gas-phase electron-impact dissociative ionization C₂H₅I + e⁻ → H⁺ + CH₃CHI + 2e⁻, parent molecule: iodoethane; CCSD(T)//ωB97X-D3(BJ); reaction threshold energy from thermochemistry at 0 K 17.77 eV
gas-phase dissociative ionization e⁻ + TeCl(SMe) → TeCl + SMe⁺ + 2 e⁻; B2GP-PLYP-D3(BJ)//ωB97X-D3(BJ) (remark: not checked against measurements); reaction threshold energy from thermochemistry at 0 K 11.33 eV
electron-induced heterolytic cleavage YO(OH) → Y(OH)⁺ + O⁻ in the gas phase; PBE0-D3(BJ)//ωB97X-D3(BJ) (remark: not checked against measurements); reaction threshold energy from thermochemistry at 0 K 10.77 eV
dissociative attachment process e + SiH₂Cl₂ → H⁻ + SiHCl₂ in the gas phase; B2GP-PLYP-D3(BJ)//ωB97X-D3(BJ) (remark: not checked against measurements); reaction threshold energy from thermochemistry at 0 K 3.29 eV
the gas-phase dissociative electron attachment e⁻ + CF3CF2CH3 → CH3CF2CF2⁻ (as loosely held pieces) + F, parent molecule: 1,1,1,2,2-pentafluoropropane; CCSD(T)//ωB97X-D3(BJ) (remark: not checked against measurements); reaction threshold energy from thermochemistry at 0 K 3.85 eV
gas-phase dissociative ionization e⁻ + TaF5(NHMe2) → TaF5⁺ + HNMe2 + 2 e⁻; r2SCAN-D4//ωB97X-D3(BJ) (remark: not checked against measurements); reaction threshold energy from thermochemistry at 0 K 14.80 eV
dissociative attachment process e + InFBr₂ → F⁻ + InBr₂ in the gas phase; CCSD(T)//ωB97X-D3(BJ) (remark: not checked against measurements); reaction threshold energy from thermochemistry at 0 K 1.18 eV
gas-phase dissociative electron attachment e⁻ + InMe3(NH3) → InMe3⁻ + NH3; r2SCAN-D4//ωB97X-D3(BJ) (remark: not checked against measurements); reaction threshold energy from thermochemistry at 0 K 0.30 eV
dissociative attachment process e + MnF₂ → F⁻ + MnF in the gas phase; B2GP-PLYP-D3(BJ)//ωB97X-D3(BJ) (remark: not checked against measurements); reaction threshold energy from thermochemistry at 0 K 2.18 eV
gas-phase ion-pair formation e⁻ + NbO(OMe)3 → NbO(OMe)2⁺ + OCH3⁻ + e⁻; ωB97M-V//ωB97X-D3(BJ) (remark: not checked against measurements); reaction threshold energy from thermochemistry at 0 K 10.22 eV
gas-phase dissociative ionization e⁻ + SiMe2(SH) → SiMe(SH) + CH3⁺ + 2 e⁻; PBE0-D3(BJ)//ωB97X-D3(BJ) (remark: not checked against measurements); reaction threshold energy from thermochemistry at 0 K 12.33 eV
gas-phase dissociative ionization e⁻ + PO(OMe)2 → PO(OMe)⁺ + OCH3 + 2 e⁻; CCSD(T)//ωB97X-D3(BJ) (remark: not checked against measurements); reaction threshold energy from thermochemistry at 0 K 12.37 eV
the gas-phase dissociative ionization e⁻ + PhCN → C7H4N⁺ (SMILES N#Cc1[c]cccc1) + H + 2 e⁻, parent molecule: benzonitrile; B2GP-PLYP-D3(BJ)//ωB97X-D3(BJ) (remark: this method's mean absolute error is over its lab check's limit); reaction threshold energy from thermochemistry at 0 K 13.80 eV
the gas-phase dissociative ionization e⁻ + GeFI3 → GeFI2⁺ + I + 2 e⁻; PBE0-D3(BJ)//ωB97X-D3(BJ) (remark: not checked against measurements); reaction threshold energy from thermochemistry at 0 K 10.51 eV
PF₃⁻ + IrH(PF₃) fragmentation channel in DEA to gaseous IrH(PF₃)₂; r2SCAN-D4//ωB97X-D3(BJ) (remark: not checked against measurements); reaction threshold energy from thermochemistry at 0 K 2.32 eV
the gas-phase dissociative ionization e⁻ + Si2H5Cl → SiH2ClSiH2 + H⁺ + 2 e⁻, parent molecule: chlorodisilane; B2GP-PLYP-D3(BJ)//ωB97X-D3(BJ) (remark: not checked against measurements); reaction threshold energy from thermochemistry at 0 K 17.25 eV
the gas-phase dissociative ionization e⁻ + Al(tBu) → Al + tBu⁺ + 2 e⁻; B2GP-PLYP-D3(BJ)//ωB97X-D3(BJ) (remark: not checked against measurements); reaction threshold energy from thermochemistry at 0 K 9.15 eV
gas-phase dissociative ionization e⁻ + MoOCl(OtBu) → MoOCl⁺ + OtBu + 2 e⁻; B2GP-PLYP-D3(BJ)//ωB97X-D3(BJ) (remark: not checked against measurements); reaction threshold energy from thermochemistry at 0 K 12.64 eV
gas-phase electron-impact dissociative ionization TiOF + e⁻ → O⁺ + TiF + 2e⁻; CCSD(T)//ωB97X-D3(BJ) (remark: not checked against measurements; a large triples correction); reaction threshold energy from thermochemistry at 0 K 20.53 eV
gas-phase dissociative electron attachment e⁻ + SiMe2(OSiMe3) → SiMe(OSiMe3) + CH3⁻; r2SCAN-D4//ωB97X-D3(BJ) (remark: not checked against measurements); reaction threshold energy from thermochemistry at 0 K 2.55 eV
ion-pair production in the gas phase (e + MgCl(NCO) → MgCl⁺ + NCO⁻ + e); PBE0-D3(BJ)//ωB97X-D3(BJ) (remark: not checked against measurements); reaction threshold energy from thermochemistry at 0 K 8.98 eV
gas-phase dissociative electron attachment e⁻ + MgCp(NCO) → Mg(NCO) + Cp⁻; r2SCAN-D4//ωB97X-D3(BJ) (remark: not checked against measurements); reaction threshold energy from thermochemistry at 0 K 1.76 eV
ion-pair production in the gas phase (e + SnH₃(SH) → SnH₃⁺ + SH⁻ + e); B2GP-PLYP-D3(BJ)//ωB97X-D3(BJ) (remark: not checked against measurements); reaction threshold energy from thermochemistry at 0 K 8.47 eV
gas-phase ion-pair formation e⁻ + AlMe2(OH) → AlMe2⁺ + OH⁻ + e⁻; r2SCAN-D4//ωB97X-D3(BJ) (remark: not checked against measurements); reaction threshold energy from thermochemistry at 0 K 10.06 eV
gas-phase dissociative ionization e⁻ + Hacnac → CH3NHC(CH)CH3 + CH3CO⁺ + 2 e⁻, parent molecule: 4-methylamino-3-penten-2-one; r2SCAN-D4//ωB97X-D3(BJ); reaction threshold energy from thermochemistry at 0 K 11.54 eV
gas-phase dissociative ionization e⁻ + GaMe2(NSi2H6) → GaMe(NSi2H6) + CH3⁺ + 2 e⁻; CCSD(T)//ωB97X-D3(BJ) (remark: not checked against measurements); reaction threshold energy from thermochemistry at 0 K 13.09 eV
the gas-phase ion-pair formation e⁻ + TeHI → TeH⁺ + I⁻ + e⁻; CCSD(T)//ωB97X-D3(BJ) (remark: not checked against measurements); reaction threshold energy from thermochemistry at 0 K 7.57 eV
gas-phase electron-impact dissociative ionization HNO₃ + e⁻ → O⁺ + HONO + 2e⁻, parent molecule: nitric acid; CCSD(T)//ωB97X-D3(BJ); reaction threshold energy from thermochemistry at 0 K 16.54 eV
the gas-phase dissociative electron attachment e⁻ + Ti(NEt2) → Ti⁻ + NEt2; CCSD(T)//ωB97X-D3(BJ) (remark: not checked against measurements; a ground state's spin is unsure); reaction threshold energy from thermochemistry at 0 K 2.95 eV
gas-phase dissociative electron attachment e⁻ + hmds → (CH3)2SiNSi(CH3)3⁻ + CH3, parent molecule: bis(trimethylsilyl)aminyl radical; B2GP-PLYP-D3(BJ)//ωB97X-D3(BJ) (remark: not checked against measurements); reaction threshold energy from thermochemistry at 0 K 1.00 eV
the gas-phase dissociative ionization e⁻ + Ga(OAc) → Ga + OAc⁺ (rearranged) + 2 e⁻; PBE0-D3(BJ)//ωB97X-D3(BJ) (remark: not checked against measurements); reaction threshold energy from thermochemistry at 0 K 12.39 eV
gas-phase electron-impact dissociative ionization MoH(CO)₂ + e⁻ → H⁺ + Mo(CO)₂ + 2e⁻; B2GP-PLYP-D3(BJ)//ωB97X-D3(BJ) (remark: not checked against measurements; a ground state's spin is unsure); reaction threshold energy from thermochemistry at 0 K 16.30 eV